First-principles data

reaction TiCpCl3* → Ti(cyclo[CCHCHCHCH])Cl3* + H* on Si-terminated C54-TiSi2(111) precovered with 17.6 Ti per nm², lateral cell area: 1.36 nm² by optB88-vdW//rev-vdW-DF2 (remark: the same calculation in rev-vdW-DF2 missed its lab check on clean surfaces' barriers; only an estimate, as no saddle converged; it binds differently on the clean surface; further bonds break past the saddle) → energy of the transition state less that on the clean surface, both relative to the gas -4.41 eV
lone W adatom on the Ga-alloyed Ru(0001) surface, with Ga in 25% of top-layer sites by DFT (PBEsol) (remark: the added element's arrangement is assumed) → distance to the nearest Ru atom (at its lowest site) 2.33 Å, height above the clean surface's outermost atom (at its lowest site) 1.44 Å, Bader charge (at its lowest site) 0.47 e, magnitude of its Hirshfeld spin moment (at its lowest site) 0.00 μB
the third transition state in the aqueous cleavage of the Si-Si bond of SiH(OH)2-SiH3 (a cluster model of silicon) by F⁻ with NH4⁺, 3 further explicit waters, etchant at 1 mol/L, its parts already together, associative path; at this point: H transfer by ωB97M-V/SMD//B3LYP-D4 → intrinsic atomic orbital charge on the central Si 1.71 e, intrinsic atomic orbital charge on the leaving Si -0.09 e
GaN [P63mc], P on N's site at the threading edge (a-type) dislocation, Burgers vector 1/3⟨11-20⟩, line along [0001], glide plane (1-100), core structure: 8 ring, one defect per 10.4 Å of line by DFT (r2SCAN) → distance from P to its nearest atom (at the core, charge 0) 1.78 Å, Löwdin charge of P (at the core, charge 0) 0.34 e, distance of its best site from the core's centre (charge 0) 1.9 Å, excess Voronoi volume of its best site in the clean core (charge 0) 4.4 %
indium gallium oxide (amorphous, 1 In per 5 Ga), O atom (neighbours Ga at 1.87 Å (which has 4 O), Ga at 1.90 Å (4 O), Ga at 2.03 Å (4 O); 2.38 Å from the defect) at an O vacancy (charge 0; the missing O was bonded to 1 In and 2 Ga; nearest metals Ga at 1.4 Å, In at 1.7 Å, Ga at 2.6 Å, Ga at 3.5 Å and Ga at 3.5 Å), broadening of 1 eV, energy axis shifted so the ZnO peak matches experiment by r2SCAN with half a core hole (remark: such values missed their lab check; a learned potential made the glass; includes a lasting rearrangement of the glass) → onset of the O K-edge absorption (where the cross-section reaches 0.25 Mb) 531.66 eV, centroid of the O K-edge absorption (over 528 to 548 eV) 538.76 eV, peak energy of the O K-edge absorption (1st of 3 peaks) 535.7 eV, peak energy of the O K-edge absorption (2nd of 3 peaks) 538.5 eV, peak energy of the O K-edge absorption (3rd of 3 peaks) 544.2 eV
organosilicate glass (SiCOH) with CH3/Si = 1/3 (Si30C10O55H30 model), reaction Si-CH3 + CH3OH → Si-OCH3 + CH4 of one molecule with one Si-CH3 bond, at one 1.83 Å bond picked for a low product, with the attacked Si bonded to 3 O and 1 C, and the leaving C to 3 H and 1 Si at angles of 110°, 111° and 112° to the bond, at the transition state by r2SCAN+rVV10 (remark: the glass is a bond-switching model) → Bader charge of the attacked Si 3.21 e, Bader charge of the leaving C -0.62 e, Bader charge of the molecule's O -1.31 e, Bader charge of the transferred H 0.51 e
clean Ta(110) surface, surface Ta atom (bonded to 10 Ta, and to 2 Cl of the adsorbate; 0.1 Å above the adsorbate-free surface's top heavy atom; one of 2 alike) beside reacted TaCl5 (split into Cl3Ta (on Ta) and 2 × Cl (on Ta)), θ = 0.81 nm⁻² by r2SCAN+rVV10 (remark: other products may be lower) → shortest bond length Ta-Ta 2.81 Å, longest bond length Ta-Ta 3.37 Å, bond length Ta-Cl (to the adsorbate) 2.82 Å
normal C–C bond with one extra Cl close to the SiO2/4H-SiC interface on the polar faces (model 4), 1.1 Å into the 4H-SiC from its (0001) silicon-face interface with SiO2 (interface 1) by HISS (remark: one site in one model; the passivant doesn't stay bonded at the defect; the defect moves or rebonds away from this site; not checked against measurements) → binding energy (positive if bound) relative to a free Cl atom (charge 0 before and after) 0.03 eV
Al [Fm-3m], adsorbed Cl* on the (111) facet, surface: vicinal (332) (unreconstructed), step: B (close-packed, triangular microfacet), terrace width: 13.1 Å, coverage: 1 Cl/8.5 Å of step, adsorption site: mid-terrace, coordination: 2 Al_terrace by RPBE on rescaled PBEsol geometries (remark: not checked against measurements) → energy relative to its best terrace site 0.22 eV
amorphous Si3N4 surface with 4.3 F/nm² and 4.3 NH/nm², etch step (*N)2(*NH)SiF + HCl(g) → (*N)(*NH)SiClF + *NH (HCl breaking the Si-N back bond (to *N)), reacting Si: initial d(Si-F) = 1.59 Å, d(Si-N) = 1.69, 1.80, 1.84 Å, 1.80 Å bond broken, 1.16 nm² supercell by transition-state theory on RPBE//r2SCAN+rVV10 (remark: r2SCAN+rVV10 missed its lab check on barriers; its edge-sharing tetrahedra may be unusually reactive; one patch of a glass that a learned potential made; one site of one small amorphous model; the surface is metastable, as it has a lower form) → log10 of the rate of crossing the barrier in s⁻¹ (from the gas at 1 Torr, per free site, 25 °C) -20.8, log10 of the rate of crossing the barrier in s⁻¹ (from the gas at 1 Torr, per free site, 250 °C) -11.1, log10 of the rate of crossing the barrier in s⁻¹ (from the gas at 1 Torr, per free site, 600 °C) -5.9
amorphous Ga2O3, Ga atom (bonded to 6 O; 3.11 Å from the defect) at interstitial H (charge -1; as a hydroxyl; nearest metals Ga at 2.5 Å, Ga at 2.5 Å, Ga at 2.8 Å, Ga at 2.9 Å and Ga at 3.1 Å) by LAK on r2SCAN geometries (remark: such values missed their lab check; a learned potential made the glass; metals trap two of the electrons) → quadrupole coupling C_Q of ⁷¹Ga 19.6 MHz
amorphous Ga-Zn oxide (Ga:Zn = 1:5), Zn atom (bonded to 4 O; 3.79 Å from the defect) at an O vacancy (charge +2; the missing O was bonded to 4 Zn; nearest metals Zn at 2.1 Å, Zn at 2.4 Å, Zn at 2.5 Å, Zn at 2.5 Å and Zn at 3.0 Å) by HSE06 on r2SCAN geometries (remark: such values missed their lab check; a learned potential made the glass) → quadrupole coupling C_Q of ⁶⁷Zn -31.8 MHz